Crystal; Symmetry; System; Method; Remark; Result; measured
MgZnSeTe; R3m; -; PBEsol+D3(BJ); -; energy of formation -0.72 eV/atom; -
W₂NiCoSb₄; P3̄m1; -; SevenNet-l3i5 (machine-learned potential); "doubtful: it relaxed to a cell whose proportions differ from the given one's by over 8%; without LO-TO splitting"; top optical phonon 194 cm-1; -
Ag2CdGeSe2Te2; Fmm2; on the lattice of Ag2CdSiSe2Te2; HISS; -; calculated band gap 0.78 eV; -
Co₂WVSb₂; P4̄m2; -; TM; -; "density of states within about 0.2 eV of the Fermi level 0.888 states/eV per atom; spin polarisation near the Fermi level 84.08 %; largest spin moment on one atom 1.939 μB"; -
Gd₃C; Immm; -; r2SCAN; -; bulk modulus 53 GPa; -
Ba₂P; I4/mmm; -; PET-MAD-S 1.6 (machine-learned potential); without LO-TO splitting; top optical phonon 223 cm-1; -
ScBaSb; P4/nmm; -; PET-OMat-S (machine-learned potential); -; "elastic constant C44 13.23 GPa; Poisson's ratio (Hill average) 0.265; longitudinal speed of sound in a polycrystal 3.027 km/s; transverse speed of sound in a polycrystal 1.712 km/s; elastic Debye temperature 175.4 K"; -
AlN; F-43m; -1% biaxial strain in the (001) plane; HSE03; -; calculated band gap 4.27 eV; unstrained AlN (zinc blende, F-43m): band gap 5.34 eV (indirect)
NbBiBa₂O₆; R3̄; -1% biaxial strain parallel to (0001); r²SCAN+D3(BJ)-ATM; without LO-TO splitting; top optical phonon 771 cm-1; -
Ca2Ti2SnSiO10; C2; -; rev-vdW-DF2; -; calculated smallest direct gap 2.811 eV; -
Ca2PBr; R-3m; -; PBEsol; -; energy of formation -1.64 eV/atom; -
Mn2As3P5; P1; -; HSE06; -; calculated band gap 1.16 eV; -